Within DD-RSH-CAM, KAgF6 in R-3m is found to have a theoretical band gap of 6.34 eV.
Within hybrid DFT (HSE06), YSc3Ga2N6 in P2/m (on the lattice of YSc3In2N6) is found to have a theoretical band gap of 1.48 eV.
rock salt barium telluride (biaxially strained by -1.5% in the (001) plane) was studied in DFT (r2SCAN), where its theoretical band gap equals 1.93 eV.
Within DFT (r2SCAN), vanadium diboride in R-3m (-1.6% [0001] uniaxial strain) is found to have a theoretical band gap of 0.00 eV. Experiment gives unstrained VB2 (P6/mmm) a band gap of 0 eV (a metal, no gap).